1. Tl2Si2O7 (space group C2/m, #12): r2SCAN+rVV10 bulk modulus 145 GPa